Q: What does r2SCAN give for GaVO4 (gallium vanadate) [I-4] (remark: without LO-TO splitting)?
A: The highest zone-center phonon is 990 cm⁻¹.

Task: estimate the N12 result for hcp Ru [P63/mmc].
Answer: density of states within about 0.2 eV of the Fermi level 0.835 states/eV per atom and mean Fermi velocity 6.311 10⁵ m/s

Q: What does HSE06 give for HgMn3SeTe3 [P3m1] (remark: not the ground state)?
A: The formation energy is -0.66 eV per atom.

Task: estimate the HISS result for AgPd2Sb [Fm-3m].
Answer: volume 16.9 Å³ per atom